DFT results

Within DFT-r2SCAN, an O atom (bonded to 2 In and 1 Ga; 3.85 Å from the defect) at an O vacancy (charge 0; the missing O was bonded to 2 In, 1 Ga and 1 Zn; nearest metals In at 1.8 Å, Zn at 1.9 Å, Ga at 2.2 Å, In at 2.7 Å and Zn at 3.2 Å) in amorphous InGaZnO4 (remark: not checked against measurements; a learned potential made the glass; with the core hole its sign may differ) is found to have an initial-state O 1s binding-energy shift (relative to its element's mean in the defect-free film) of -0.07 eV and an initial-state O 1s binding-energy shift (relative to the same atom without the defect) of -0.19 eV.